DFT results

According to r²SCAN, Ti13Ge3 (space group Pmm2) has an electrons per atom (filled shells, Ti 3d) of 3.0, a band centre from the Fermi level (filled shells, Ti 3d) of -1.25 eV, an electrons per atom (filled shells, Ge 4s) of 1.4, a band centre from the Fermi level (filled shells, Ge 4s) of -9.27 eV, an electrons per atom (filled shells, Ge 4p) of 3.3 and a band centre from the Fermi level (filled shells, Ge 4p) of -3.26 eV. According to r²SCAN, hexagonal Ga1 Sn2 Ti6 (space group P-62m, no. 189) has an electrons per atom (filled shells, Ti 3d) of 2.9, a band centre from the Fermi level (filled shells, Ti 3d) of -1.18 eV, an electrons per atom (filled shells, Ga 4s) of 1.2, a band centre from the Fermi level (filled shells, Ga 4s) of -6.87 eV, an electrons per atom (filled shells, Ga 4p) of 2.8 and a band centre from the Fermi level (filled shells, Ga 4p) of -2.23 eV. According to r²SCAN+rVV10, orthorhombic Nd2 Te5 (space group Cmcm, no. 63) has an electrons per atom (filled shells, Nd 5d) of 2.1, an electrons per atom (filled shells, Te 5s) of 1.8, a band centre from the Fermi level (filled shells, Te 5s) of -11.25 eV, an electrons per atom (filled shells, Te 5p) of 4.3 and a band centre from the Fermi level (filled shells, Te 5p) of -2.88 eV. At the r²SCAN level, full-Heusler Cu₂MnIn shows an electrons per atom (filled shells, Cu 3d) of 9.7, a band centre from the Fermi level (filled shells, Cu 3d) of -3.43 eV, an electrons per atom (filled shells, Mn 3d) of 5.6, a band centre from the Fermi level (filled shells, Mn 3d) of -3.29 eV, an electrons per atom (filled shells, In 5s) of 1.3 and a band centre from the Fermi level (filled shells, In 5s) of -6.67 eV. According to r²SCAN, cubic Mg1 Zn1 (space group Pm-3m, no. 221) has an electrons per atom (filled shells, Zn 3d) of 10 and a band centre from the Fermi level (filled shells, Zn 3d) of -7.73 eV. According to r²SCAN+U, Rb2NaVOF5 (space group I4mm) has an electrons per atom (filled shells, F 2p) of 5.7 and a band centre from the valence band top (filled shells, F 2p) of -4.03 eV. According to r²SCAN, orthorhombic Au4 Ba1 Sr2 (space group Immm, no. 71) has an electrons per atom (filled shells, Ba 5p) of 6.0, a band centre from the Fermi level (filled shells, Ba 5p) of -14.16 eV, an electrons per atom (filled shells, Au 5d) of 9.9 and a band centre from the Fermi level (filled shells, Au 5d) of -4.53 eV. According to r²SCAN+rVV10, monoclinic Sb1 Se2 (space group Cm, no. 8) has an electrons per atom (filled shells, Sb 5s) of 1.9, a band centre from the valence band top (filled shells, Sb 5s) of -8.58 eV, an electrons per atom (filled shells, Sb 5p) of 2.5, an electrons per atom (filled shells, Se 4p) of 4.3 and a band centre from the valence band top (filled shells, Se 4p) of -2.90 eV. At the r²SCAN+U level, CsMn4O8 (space group C2/m) shows an electrons per atom (filled shells, Cs 5p) of 6.0, a band centre from the valence band top (filled shells, Cs 5p) of -7.89 eV, an electrons per atom (filled shells, Mn 3d) of 4.8, a band centre from the valence band top (filled shells, Mn 3d) of -5.06 eV, an electrons per atom (filled shells, O 2p) of 4.9 and a band centre from the valence band top (filled shells, O 2p) of -4.31 eV. According to r²SCAN+U, monoclinic Ag1 O5 Pb1 Pu1 (space group C2/c, no. 15) has an electrons per atom (filled shells, Ag 4d) of 9.7, a band centre from the valence band top (filled shells, Ag 4d) of -2.08 eV, an electrons per atom (filled shells, Pb 6s) of 1.8, a band centre from the valence band top (filled shells, Pb 6s) of -5.62 eV, an electrons per atom (filled shells, Pb 6p) of 0.8 and a band centre from the valence band top (filled shells, Pb 6p) of -3.25 eV. At the r²SCAN level, LaMnGa4 (space group Cmcm) shows an electrons per atom (filled shells, Ga 4s) of 1.2, a band centre from the Fermi level (filled shells, Ga 4s) of -6.09 eV, an electrons per atom (filled shells, Ga 4p) of 2.0 and a band centre from the Fermi level (filled shells, Ga 4p) of -3.06 eV. According to r²SCAN, hexagonal In1 N2 S1 Sc4 (space group P-6m2, no. 187) has an electrons per atom (filled shells, N 2p) of 4.2, a band centre from the Fermi level (filled shells, N 2p) of -4.16 eV, an electrons per atom (filled shells, S 3p) of 4.8 and a band centre from the Fermi level (filled shells, S 3p) of -4.75 eV.